Calculated properties

Crystal	Case	Method	Remark	Result
F-terminated monoclinic HfO2(001) (7.6 bridging F/nm²)	B atom (in B2H6; bonded to 3 H, and to O of the surface) of reacted B2H6 (rearranged), coverage 0.95 per nm²	r2SCAN ΔSCF on r2SCAN+rVV10 geometries	not checked against measurements; one of several forms of this termination; the surface is metastable, as it has a lower form; other products may be lower	core-level B 1s binding-energy shift (relative to B bonded to 4 H and B in gaseous B2H6) -1.46 eV; initial-state part of the B 1s shift (relative to B bonded to 4 H and B in gaseous B2H6) 0.14 eV; final-state (screening) part of the B 1s shift (relative to B bonded to 4 H and B in gaseous B2H6) -1.60 eV
hexagonal BN	pair made of B-site Al and N-site C, at the measured lattice, charge +1, atom: B with 2 N at 1.42 to 1.45 Å and 1 C at 1.50 Å, 1.5 Å from the defect	PBEsol ΔSCF on r2SCAN geometries	such values missed their lab check, which had only other elements; less sure, as charge may have moved towards the hole	core-level B 1s binding-energy shift (relative to the perfect crystal) 0.07 eV